Calculated properties

Compound & Space group & Method & Formation enthalpy [eV/atom] \\
\hline
cubic dinitrogen tetroxide (nitrogen(IV) oxide) & Im-3 & PBE+D3 & -0.29 \\
MgMnCl₄ & Fdd2 & r2SCAN+U & -1.87 \\